Computed values

CsRbK<sub>2</sub>Sr<sub>4</sub>Bi<sub>4</sub> [I4mm, No. 107], -1.6% biaxial strain in the (001) plane | DFT (r2SCAN) (remark: doubtful) | hole mass (harmonic mean over directions) 1.060 m_e